Computed values

compound & space group & case & functional & remark & energy relative to the ordered Fm-3m structure [meV atom⁻¹] \\
\hline
MgPb2TeO6 & P4/mmm & P4/mmm order with 33% unlike pairs & LAK & doubtful: it includes the strain energy of another functional's geometry & 141.8 \\